Computed values

r²SCAN run on amorphous InGaZnO4, Ga atom (bonded to 4 O; 3.67 Å from the defect) at an O vacancy (charge 0; the missing O was bonded to 1 In and 3 Zn; nearest metals Zn at 1.6 Å, Zn at 1.8 Å, In at 1.9 Å, Zn at 2.5 Å and Ga at 3.3 Å) (remark: not checked against measurements; a learned potential made the glass; with the core hole its sign may differ) finished: initial-state Ga 1s binding-energy shift (relative to its element's mean in the defect-free film) = -0.13 eV, initial-state Ga 1s binding-energy shift (relative to the same atom without the defect) = -0.02 eV